Calculated properties

## diffusion of copper atoms along the Σ9 coincidence-site-lattice symmetric tilt boundary (221)[1-10] in fcc aluminum
RPBE results
remark: the same calculation in r2SCAN missed its lab check
segregation energy from the energetically most favorable site in bulk aluminum (negative if exothermic): -0.27 eV